- diamond cubic Si, V_Si-H_i associate, q = +1, C3v: RPBE at r²SCAN's lattice length of the H–Si bond at the defect center in a supercell of 64 lattice sites with single-k-point sampling 1.499 Å